Calculated properties

| crystal | case | theory | remark | result |
|---|---|---|---|---|
| short-circuited W(110)/wurtzite Al0.67Sc0.33N(0001)/W(110) capacitor | 8 cation planes thick, ordered alloy with zigzag chains of the rarer cation, bcc W strained to fit the film, abrupt single-domain model, with 1/3 N added for each outermost cation at its top interface, at the bottom electrode | PBEsol with a finer k-mesh on r2SCAN+rVV10 geometries | the same calculation in r2SCAN+rVV10 missed its lab check; includes any change in the interface's bonding | change in the interfacial barrier EC − EF on ferroelectric switching (P away from minus toward the electrode) -0.47 eV |
| short-circuited Mo(110)/wurtzite Al0.67Sc0.33N(0001)/Mo(110) capacitor | 8 cation planes thick, ordered alloy with zigzag chains of the rarer cation, bcc Mo strained to fit the film, single domain, with Y in place of all the outermost cations at its top interface, at the top electrode | PBEsol with a finer k-mesh on r2SCAN+rVV10 geometries | the same calculation in r2SCAN+rVV10 missed its lab check; an interface reacted; carriers spilled into the film in r2SCAN+rVV10, so barriers and fields reflect a pinned band edge, not the interface; includes any change in the interface's bonding | change in the interfacial barrier EC − EF on ferroelectric switching (P away from minus toward the electrode) -1.84 eV |
| ferroelectric orthorhombic (Pca2_1) Hf0.5Zr0.5O2(001) sandwiched between RuAl(110) electrodes under short-circuit conditions | 8 cation planes thick, ordered alloy, CsCl-type RuAl strained to fit the film, abrupt single-domain model, polarization counted from cubic fluorite, with 1/2 F added for each outermost cation at its top interface, at the bottom electrode | spin-polarized r2SCAN+rVV10 on geometries relaxed without spin | the same calculation in r2SCAN+rVV10 missed its lab check; includes any change in the interface's bonding | change in the interfacial barrier EC − EF on ferroelectric switching (P away from minus toward the electrode) -0.02 eV |
| ferroelectric o-phase (Pca21) Hf0.5Zr0.5O2 (001) layer between two grounded W (110) contacts | 8 cation planes thick, ordered alloy, bcc W strained to fit the film, abrupt single-domain model, polarization counted from cubic fluorite, with Sc in place of all the outermost cations and 1/2 O removed for each outermost cation at its top interface, at the bottom electrode | r2SCAN+rVV10 | this method missed its lab check; includes any change in the interface's bonding | change in the interfacial barrier EC − EF on ferroelectric switching (P away from minus toward the electrode) -0.64 eV; effective screening length -0.058 angstrom |